Calculated properties

Compound	System	Theory	Remark	Contrib. of named motion to band [%]
α-cristobalite SiO2(101) surface with 4.9 single silanol groups per nm²	band of the rock of CH3 bonded to C (the highest in wavenumber of 5 such; 2 modes per cell) at the reacting site after the step O-SiMe3* + [AlMe2(OiPr)]2 → O-Al2Me3(OiPr)2* + SiMe4 (earlier: SiMe3(NMe2) binds at O-H and loses NMe2 as HNMe2), cell area 1.6 nm²	r2SCAN+rVV10	the product may have lower forms	69
H-passivated Si(100)-2×1 surface made up of H–Si–Si–H dimers	band of the bend of CH bonded to two C (mixed with the skeletal bend at C bonded to two C and Si; the 8th highest in wavenumber of 9 such; one mode per cell) at the reacting site after the step Si-H* + SiPh(OMe)3 → Si-SiPh(OMe)2* + MeOH, cell area 1.2 nm²	r2SCAN+rVV10	the product may have lower forms	38
(0001) face of beta-Si3N4 carrying 6.0 NH2 sites and 6.0 NH sites per nm²	band of the bend of NH bonded to Hf and Si (one mode per cell) at the reacting site after the step N-Hf(NH2)(NEtMe)2* + NH3 → N-Hf(NH2)2(NEtMe)* + HNEtMe (earlier: Hf(NEtMe)4 binds at N-H and loses NEtMe as HNEtMe, then NH3 replaces the grafted group's NEtMe with NH2, releasing HNEtMe), cell area 1.5 nm²	r2SCAN+rVV10	the product may have lower forms	73
hydroxyl-terminated α-Al2O3(0001) (15.3 μ-OH/nm²)	band of the twist of CH2 bonded to two C (mixed with the rock of CH3 bonded to C; one mode per cell) at the reacting site after the step O-H* + Ru(EtCp)2 → O-Ru(EtCp)* + EtCpH, cell area 1.4 nm²	r2SCAN+rVV10	the product may have lower forms	53